We ran HSE06 on Ca2Mg(PO4)2·2H2O in P-1 and found that its theoretical band gap is 7.48 eV.

We ran r2SCAN+rVV10 on La2SbTe3 in P4/nmm, #129 and found that its theoretical band gap is 0.00 eV.

We ran DD-r2SCANH with spin-orbit coupling on Mg8Al8AsO8N7 in P1, #1 and found that its theoretical band gap is 4.43 eV.

We ran r2SCAN on fcc silver (NM calculation) and found that its theoretical band gap is 0.00 eV. When Ag (Fm-3m) is measured, the band gap is 0 eV (a metal, no gap).

We ran HSE06 on Ba2GeP2 in P21/c and found that its theoretical band gap is 0.94 eV.

When the lead cadmium oxide Pb23CdO24 in Amm2, #38 is calculated with HSE06+D3, the theoretical band gap is 1.83 eV.

We ran r2SCAN on the tungsten molybdenum boride WMoB in Fmmm, #69 and found that its theoretical band gap is 0.00 eV.

When NiIn24Si11S36 in P1 is calculated with HSE06, the theoretical band gap is 1.00 eV.

When ZrCuSiAs-type LaZnAsO is calculated with HSE06, the theoretical band gap is 1.29 eV. Measurements on it find an optical gap of 1.5 eV (direct allowed; weak absorption tail below 3 eV, assigned with bulk data and calculations, optical absorption).

When Ti2AlC MAX phase is calculated with HSE06, the theoretical band gap is 0.00 eV. Measurements on it find a band gap of 0 eV (MAX phase, a metal, no gap).

When the lead bismuth telluride PbBi6Te10 in R-3m, #166 is calculated with HSE06, the theoretical band gap is 0.84 eV.

We ran HSE06 on the gallium aluminum nitride GaAlN2 in P3m1, #156 and found that its theoretical band gap is 4.24 eV.

We ran HSE06 on La6MoO12 in R-3 and found that its theoretical band gap is 3.72 eV.

When MgHgCd2Se4 in I-42m is calculated with HSE06, the theoretical band gap is 1.55 eV.

When ZnInGaO4 in R3m is calculated with an optimally tuned hybrid with spin-orbit coupling, the theoretical band gap is 3.71 eV. In the lab, ZnInGaO4 (R-3m) shows a band gap of 3.5 eV (single crystal).

We ran HSE06 on Zn2SnO4 in P4122 and found that its theoretical band gap is 3.24 eV.

When Hf6ON in R-3, #148 is calculated with r2SCAN+rVV10, the theoretical band gap is 0.00 eV.

When Y15Ag16GaSe32 in P1 is calculated with revTPSS, the theoretical band gap is 0.55 eV.

We ran an optimally tuned hybrid with spin-orbit coupling on the barium strontium tin oxide Ba3SrSn2O6 in P-3m1, #164 and found that its theoretical band gap is 3.26 eV.

We ran G0W0 with spin-orbit coupling on Cd3InSbTe3 in R3m and found that its theoretical band gap is 0.87 eV.

When PtGeS in Pca2_1, #29 is calculated with HSE06, the theoretical band gap is 1.37 eV.

When MgB2C2 in Cmce is calculated with r2SCAN, the theoretical band gap is 1.30 eV.

When Ba24NiV7O40 in I-4m2 is calculated with r2SCAN+U, the theoretical band gap is 0.59 eV.

When the silver mercury sulfide Ag12HgS6 in R-3, #148 is calculated with HSE06, the theoretical band gap is 1.15 eV.